First-principles data

Within MACE-MPA-0 (machine-learned potential), wurtzite AlAs (P63mc) is found to have a lowest optical phonon at the zone centre (negative if imaginary) of 86.02 cm⁻¹.
Ti3VO8 (Cm, monoclinic) ((001) in-plane biaxial strain of +2%) was studied in PBEsol, where its lattice constant a equals 12.33 Å, its lattice constant b equals 3.788 Å, its lattice constant c equals 6.416 Å, its density equals 3.744 g/cm³, its mean distance to the nearest neighbour equals 1.851 Å and its shortest distance from V to its first shell of neighbours equals 1.795 Å.
Within PBE, Cu6PtGa (P4/mmm, tetragonal) ((110) in-plane biaxial strain of -3%) is found to have a strain normal to the (110) plane of 3.746 %.
Within PBEsol, Au3Ag2In2Bi3 (C2/m) is found to have a volume of 23.7 Å³/atom.